We ran HSE03 on Pb substituting for Hf in HfTi4NbN6 (P4mm) (1 in 4) and found that its electronic density of states near the Fermi level (within about 0.4 eV) is 0.287 states/eV per atom.